PBEsol run on palladium monosilicide, slab model of the (001) surface, ~12 Å thick, outermost Si replaced by Ge finished: electron work function = 4.52 eV
PBE run on rhombohedral perovskite lanthanum gallium oxide finished: formation energy per atom = -2.68 eV atom⁻¹